Computed values

Calculations on the calcium mercury zinc selenide Ca2HgZnSe4 [R3m] with r2SCAN yield a reciprocal of the direction-averaged inverse hole effective mass of 0.320 m0.